First-principles data

Crystal, Space group, Case, Method, Remark, Result
GaAlN2, P3m1, +1.5% uniaxial strain along [1-100], PET-OMat-S+D3(BJ) (machine-learned potential), without LO-TO splitting, top zone-centre optical mode 701 cm^-1
PdPtSn₂, No. 31, -, rSCAN, -, DOS within ~0.2 eV of EF 0.232 states/eV per atom